Calculated properties

Compound; System; Theory; Remark; Result
In-Ga-Zn oxide (amorphous, 1:3:6 metal atomic ratio); "Zn atom (bonded to 4 O and 1 H; to 4 O without the defect; 2.11 Å from the defect) at interstitial H (charge -1; as H on metal; nearest metals Zn at 1.7 Å, Ga at 1.9 Å, Zn at 2.1 Å, Ga at 2.4 Å and Zn at 2.9 Å)"; LAK on r²SCAN geometries; "such values missed their lab check; a learned potential made the glass; usually not the lowest form at this charge"; ⁶⁷Zn quadrupole coupling C_Q (eQV_zz/h) -15.9 MHz
non-crystalline In-Zn oxide of metal composition In:Zn = 1:2; "Zn atom (bonded to 4 O; 3.14 Å from the defect) at an O vacancy holding one H (charge +1; as H on metal; the missing O was bonded to 4 Zn; nearest metals Zn at 1.9 Å, Zn at 1.9 Å, Zn at 2.4 Å, Zn at 3.1 Å and Zn at 3.2 Å)"; LAK on r²SCAN geometries; "such values missed their lab check; a learned potential made the glass"; ⁶⁷Zn quadrupole coupling C_Q (eQV_zz/h) 20.0 MHz
amorphous Ga-Zn oxide (Ga:Zn = 1:5); "Zn atom (bonded to 4 O; 2.32 Å from the defect) at interstitial H (charge -1; as a hydroxyl; nearest metals Zn at 2.3 Å, Zn at 2.3 Å, Ga at 2.4 Å, Zn at 2.4 Å and Zn at 2.6 Å)"; LAK on r²SCAN geometries; "such values missed their lab check; a learned potential made the glass; it may ionize in a larger cell; metals trap two of the electrons, and in HSE06 such forms are almost never as stable as charge +1"; ⁶⁷Zn quadrupole coupling C_Q (eQV_zz/h) 17.5 MHz
In-Ga-Zn oxide (amorphous, 2:1:3 metal atomic ratio); "Zn atom (bonded to 4 O; 3.37 Å from the defect) at interstitial H (charge -1; as H on metal; nearest metals Ga at 1.6 Å, In at 2.1 Å, In at 2.9 Å, Zn at 3.4 Å and Ga at 3.7 Å)"; LAK on r²SCAN geometries; "such values missed their lab check; a learned potential made the glass; usually not the lowest form at this charge; includes a lasting rearrangement of the glass"; ⁶⁷Zn quadrupole coupling C_Q (eQV_zz/h) 27.4 MHz
non-crystalline In-Zn oxide of metal composition In:Zn = 1:1; "Zn atom (bonded to 3 O and 1 H; to 4 O without the defect; 1.78 Å from the defect) at an O vacancy with one H 2.3 Å away (charge -1; as H on metal; the missing O was bonded to 1 In and 3 Zn; the metals nearest to the vacant site are In at 1.9 Å, Zn at 2.0 Å, Zn at 2.2 Å, Zn at 2.2 Å and In at 3.0 Å)"; LAK on r²SCAN geometries; "such values missed their lab check; a learned potential made the glass; it may ionize in a larger cell; metals trap two of the electrons, and in HSE06 such forms are almost never as stable as charge +1"; ⁶⁷Zn quadrupole coupling C_Q (eQV_zz/h) 22.3 MHz
In-Ga-Zn oxide (amorphous, 3:2:1 metal atomic ratio); "Zn atom (bonded to 4 O; 3.74 Å from the defect) at an O vacancy (charge +2; the missing O was bonded to 1 In, 1 Ga and 1 Zn; nearest metals Ga at 2.2 Å, In at 2.5 Å, Zn at 2.6 Å, In at 3.1 Å and Ga at 3.5 Å)"; HSE06 on r²SCAN geometries; "such values missed their lab check; a learned potential made the glass"; ⁶⁷Zn quadrupole coupling C_Q (eQV_zz/h) -26.2 MHz
non-crystalline Ga-Zn oxide of metal composition Ga:Zn = 1:1; "Zn atom (bonded to 6 O; 3.82 Å from the defect) at an O vacancy holding one H (charge +1; as H on metal; the missing O was bonded to 2 Ga and 2 Zn; nearest metals Ga at 1.8 Å, Ga at 2.1 Å, Zn at 2.4 Å, Zn at 2.4 Å and Zn at 3.5 Å)"; DFT (r2SCAN); "such values missed their lab check; a learned potential made the glass"; "⁶⁷Zn quadrupole coupling C_Q (eQV_zz/h) 15.0 MHz; EFG asymmetry parameter η 0.64"
non-crystalline Ga-Zn oxide of metal composition Ga:Zn = 2:1; "Zn atom (bonded to 4 O; 3.73 Å from the defect) at interstitial H (charge -1; as H on metal; nearest metals Zn at 1.7 Å, Ga at 1.7 Å, Ga at 2.8 Å, Ga at 3.0 Å and Ga at 3.4 Å)"; DFT (r2SCAN); "such values missed their lab check; a learned potential made the glass; usually not the lowest form at this charge"; "⁶⁷Zn quadrupole coupling C_Q (eQV_zz/h) 15.3 MHz; EFG asymmetry parameter η 0.32"